Relaxed structures from a DFT study of NH2 adsorbed on α-cristobalite SiO2(101) with 4.9 NH2 per nm²

They can include metastable forms and reference structures, such as a clean host or a free molecule. Learned potentials proposed many of the starting structures, and made any amorphous part.

A slab (H26N9O56Si32, net moment 1 μB), relaxed in r2SCAN+rVV10 with the first 40 atoms held:
123
Lattice="12.8567 0 0 -2.0524 12.6918 0 0 0 26" pbc="T T F"
H 7.08 2.814 5
H 3.353 5.987 5
H -0.375 9.16 5
H 8.755 12.333 5
H 1.73 0.184 5.474
H 10.859 3.357 5.474
H 7.132 6.53 5.474
H 3.405 9.703 5.474
O 5.86 1.102 6.332
O 2.133 4.275 6.332
O 11.262 7.448 6.332
O 7.535 10.621 6.332
Si 6.589 2.542 6.355
Si 2.862 5.715 6.355
Si -0.866 8.888 6.355
Si 8.264 12.061 6.355
Si 2.254 0.294 6.843
O 9.267 0.518 6.773
Si 11.383 3.467 6.843
O 5.539 3.691 6.773
Si 7.656 6.64 6.843
O 1.812 6.864 6.773
Si 3.929 9.813 6.843
O 10.941 10.037 6.773
O 0 2.816 6.898
O 9.129 5.989 6.898
O 5.402 9.162 6.898
O 1.675 12.335 6.898
Si 5.232 0.017 7.345
O 2.383 1.84 7.29
Si 1.505 3.19 7.345
O 11.512 5.013 7.29
Si 10.634 6.363 7.345
O 7.785 8.186 7.29
Si 6.907 9.536 7.345
O 4.058 11.358 7.29
O 7.806 2.577 7.414
O 4.078 5.75 7.414
O 0.351 8.923 7.414
O 9.48 12.096 7.414
Si 1.65 8.066 7.848
Si 10.778 11.238 7.85
Si 9.102 1.719 7.851
O 10.409 2.671 7.867
Si 5.377 4.892 7.852
O 6.681 5.846 7.865
O 2.954 9.019 7.864
O -0.775 12.193 7.866
O 5.268 0.655 8.823
O 1.525 3.821 8.831
O 10.67 6.997 8.826
O 6.948 10.178 8.821
O 8.884 1.154 9.349
O 1.452 7.488 9.342
O 10.577 10.665 9.348
O 5.181 4.324 9.352
Si 4.674 0.419 10.3
O 0.161 2.165 10.341
Si 0.942 3.584 10.312
O 9.325 5.328 10.341
Si 10.076 6.76 10.301
O 5.597 8.512 10.328
Si 6.356 9.939 10.298
O 1.844 11.694 10.331
O 3.654 1.621 10.647
O 9.036 7.945 10.647
O 5.323 11.127 10.647
O -0.08 4.773 10.698
Si 2.037 7.669 10.84
Si -1.696 10.823 10.847
O 10.94 0.655 10.934
Si 9.464 1.304 10.851
Si 5.755 4.491 10.857
O 7.23 3.846 10.974
O 3.51 7.021 10.955
O -0.223 10.184 10.964
O 9.588 2.853 11.31
O 5.869 6.042 11.3
O 2.15 9.221 11.268
O -1.599 12.375 11.298
O 5.878 0.443 11.377
Si 12.452 1.052 11.368
O 2.144 3.606 11.391
Si 8.75 4.239 11.392
O 11.279 6.812 11.381
Si 5.025 7.423 11.381
O 7.565 9.973 11.371
Si 1.298 10.595 11.39
Si 3.458 2.746 11.802
Si -0.275 5.947 11.809
O 1.047 6.88 11.849
Si 8.852 9.084 11.793
Si 5.12 12.255 11.801
O 8.486 0.514 11.872
O 4.764 3.704 11.869
O 10.183 10.016 11.863
N 5.227 8.082 12.943
N -0.235 1.684 12.952
N 8.96 4.892 12.957
N 1.496 11.222 12.96
H 12.221 2.603 13.099
H 8.789 5.886 13.081
H 5.032 9.073 13.065
H 1.307 12.21 13.097
H -0.998 8.938 13.197
N 3.208 2.023 13.322
N 8.608 8.354 13.315
N 4.858 11.514 13.312
N -0.574 5.406 13.392
H 2.245 1.913 13.615
H 11.341 5.087 13.591
H 7.634 8.23 13.57
H 3.883 11.389 13.565
H 12.349 1.077 13.714
H 8.575 4.381 13.739
H 4.851 7.565 13.726
H 1.07 10.67 13.698
H 0.129 4.907 13.914
N -0.326 8.816 13.964
H 3.82 2.233 14.093
H -0.331 7.799 14.111
H 9.152 8.674 14.101
H 5.414 11.796 14.103

A slab (H26N9O56Si32, net moment 1 μB), relaxed in r2SCAN+rVV10 with the first 40 atoms held:
123
Lattice="12.8567 0 0 -2.0524 12.6918 0 0 0 26" pbc="T T F"
H 7.08 2.814 5
H 3.353 5.987 5
H -0.375 9.16 5
H 8.755 12.333 5
H 1.73 0.184 5.474
H 10.859 3.357 5.474
H 7.132 6.53 5.474
H 3.405 9.703 5.474
O 5.86 1.102 6.332
O 2.133 4.275 6.332
O 11.262 7.448 6.332
O 7.535 10.621 6.332
Si 6.589 2.542 6.355
Si 2.862 5.715 6.355
Si -0.866 8.888 6.355
Si 8.264 12.061 6.355
Si 2.254 0.294 6.843
O 9.267 0.518 6.773
Si 11.383 3.467 6.843
O 5.539 3.691 6.773
Si 7.656 6.64 6.843
O 1.812 6.864 6.773
Si 3.929 9.813 6.843
O 10.941 10.037 6.773
O 0 2.816 6.898
O 9.129 5.989 6.898
O 5.402 9.162 6.898
O 1.675 12.335 6.898
Si 5.232 0.017 7.345
O 2.383 1.84 7.29
Si 1.505 3.19 7.345
O 11.512 5.013 7.29
Si 10.634 6.363 7.345
O 7.785 8.186 7.29
Si 6.907 9.536 7.345
O 4.058 11.358 7.29
O 7.806 2.577 7.414
O 4.078 5.75 7.414
O 0.351 8.923 7.414
O 9.48 12.096 7.414
Si 9.102 1.716 7.85
Si 10.779 11.241 7.845
O 10.405 2.675 7.864
Si 5.377 4.891 7.852
O 6.679 5.849 7.864
Si 1.652 8.065 7.855
O 2.955 9.02 7.864
O -0.773 12.192 7.866
O 5.272 0.652 8.825
O 1.534 3.828 8.823
O 10.622 6.995 8.837
O 6.934 10.199 8.809
O 8.903 1.108 9.33
O 5.188 4.318 9.349
O 10.582 10.666 9.346
O 1.48 7.503 9.362
Si 4.667 0.447 10.303
O 0.131 2.211 10.338
Si 0.934 3.614 10.303
Si 10.078 6.743 10.332
O 5.583 8.537 10.316
Si 6.292 9.985 10.262
O 1.83 11.724 10.342
O 9.299 5.338 10.4
O 3.655 1.659 10.626
O -0.071 4.833 10.639
O 5.261 11.161 10.611
O 9.024 7.927 10.742
Si 9.482 1.274 10.833
Si -1.671 10.88 10.834
O 10.959 0.631 10.945
Si 5.761 4.487 10.855
Si 2.038 7.694 10.873
O 7.227 3.832 10.985
O 3.518 7.064 11.031
O -0.222 10.201 10.972
O 9.6 2.83 11.237
O 5.891 6.052 11.26
O 2.146 9.25 11.294
O 7.531 10.06 11.319
O -1.56 12.428 11.255
O 5.859 0.471 11.396
Si 12.459 1.09 11.381
O 2.135 3.631 11.382
Si 8.753 4.195 11.418
O 11.291 6.821 11.389
Si 5.057 7.43 11.38
Si 1.293 10.624 11.402
Si 8.841 9.215 11.671
O 8.487 0.499 11.847
Si 3.445 2.769 11.798
Si -0.258 5.945 11.811
O 10.158 10.101 11.843
Si 5.1 12.274 11.8
O 4.749 3.735 11.869
O 1.043 6.909 11.88
N 5.397 8.082 12.936
N -0.206 1.713 12.952
N 8.997 4.732 13.008
N 1.487 11.272 12.961
H -0.401 2.697 13.108
H 5.093 9.042 13.104
H 1.303 12.264 13.095
N 3.199 2.019 13.304
N -0.509 5.212 13.321
H 8.874 5.71 13.26
H 7.384 8.343 13.294
N 4.877 11.502 13.296
N 8.367 8.701 13.352
H 2.233 1.917 13.592
H 11.386 5.026 13.582
H 3.92 11.404 13.614
H 12.332 1.16 13.736
H 5.143 7.517 13.737
H 8.723 4.129 13.77
H 1.148 10.746 13.754
H 10.159 8.003 13.869
N 9.192 7.677 13.96
H 8.322 9.547 13.995
H 3.798 2.25 14.08
H 0.06 5.464 14.112
H 5.514 11.682 14.058
H 8.984 7.737 14.97

A slab (H26N9O56Si32, net moment 1 μB), relaxed in r2SCAN+rVV10 with the first 40 atoms held:
123
Lattice="12.8567 0 0 -2.0524 12.6918 0 0 0 26" pbc="T T F"
H 7.08 2.814 5
H 3.353 5.987 5
H -0.375 9.16 5
H 8.755 12.333 5
H 1.73 0.184 5.474
H 10.859 3.357 5.474
H 7.132 6.53 5.474
H 3.405 9.703 5.474
O 5.86 1.102 6.332
O 2.133 4.275 6.332
O 11.262 7.448 6.332
O 7.535 10.621 6.332
Si 6.589 2.542 6.355
Si 2.862 5.715 6.355
Si -0.866 8.888 6.355
Si 8.264 12.061 6.355
Si 2.254 0.294 6.843
O 9.267 0.518 6.773
Si 11.383 3.467 6.843
O 5.539 3.691 6.773
Si 7.656 6.64 6.843
O 1.812 6.864 6.773
Si 3.929 9.813 6.843
O 10.941 10.037 6.773
O 0 2.816 6.898
O 9.129 5.989 6.898
O 5.402 9.162 6.898
O 1.675 12.335 6.898
Si 5.232 0.017 7.345
O 2.383 1.84 7.29
Si 1.505 3.19 7.345
O 11.512 5.013 7.29
Si 10.634 6.363 7.345
O 7.785 8.186 7.29
Si 6.907 9.536 7.345
O 4.058 11.358 7.29
O 7.806 2.577 7.414
O 4.078 5.75 7.414
O 0.351 8.923 7.414
O 9.48 12.096 7.414
Si 1.649 8.066 7.849
Si 9.103 1.719 7.852
O 10.408 2.672 7.866
Si 5.376 4.892 7.852
O 6.681 5.846 7.865
O 2.954 9.018 7.866
Si 10.778 11.238 7.851
O -0.774 12.192 7.865
O 5.265 0.655 8.823
O 1.541 3.825 8.825
O 10.668 6.997 8.826
O 6.943 10.167 8.827
O 8.896 1.154 9.352
O 5.17 4.332 9.354
O 1.446 7.5 9.35
O 10.576 10.672 9.35
Si 4.657 0.422 10.295
O 0.146 2.183 10.328
Si 0.933 3.596 10.296
O 9.28 5.348 10.326
Si 10.058 6.766 10.296
O 5.545 8.524 10.328
Si 6.334 9.938 10.298
O 1.821 11.698 10.315
O 3.639 1.626 10.64
O -0.082 4.805 10.632
O 9.039 7.969 10.638
O 5.313 11.141 10.634
Si 9.458 1.323 10.86
Si 5.732 4.498 10.863
Si 2.006 7.677 10.855
Si -1.716 10.846 10.857
O 10.932 0.68 10.98
O 7.205 3.856 10.986
O 3.477 7.031 11
O -0.243 10.205 10.983
O 9.566 2.875 11.303
O 5.839 6.051 11.309
O 2.115 9.227 11.305
O -1.61 12.401 11.293
O 5.857 0.443 11.378
Si 12.452 1.086 11.385
O 2.127 3.617 11.385
Si 8.726 4.258 11.389
O 11.252 6.785 11.386
Si 5.001 7.434 11.393
O 7.526 9.953 11.389
Si 1.276 10.616 11.393
Si 3.434 2.749 11.798
Si -0.297 5.921 11.791
Si 8.842 9.096 11.793
Si 5.108 12.264 11.791
O 8.466 0.532 11.87
O 4.738 3.711 11.872
O 1.009 6.888 11.867
O 10.143 10.059 11.863
N -0.191 1.742 12.947
N 8.943 4.922 12.947
N 5.222 8.099 12.947
N 1.513 11.275 12.941
H -0.408 2.727 13.075
H 8.759 5.914 13.07
H 5.104 9.096 13.102
H 1.291 12.253 13.1
N 3.18 2.013 13.312
N -0.549 5.19 13.307
N 8.61 8.355 13.312
N 4.856 11.507 13.302
H 2.209 1.91 13.586
H 11.343 5.117 13.607
H 7.644 8.27 13.604
H 3.876 11.427 13.561
H 12.325 1.209 13.734
H 8.588 4.404 13.738
H 5.02 7.559 13.774
H 1.307 10.706 13.753
H 1.436 7.876 13.895
H 2.842 8.631 13.932
H 3.766 2.262 14.092
H 0.08 5.352 14.075
H 9.207 8.623 14.078
H 5.413 11.808 14.086
N 1.919 8.639 14.385
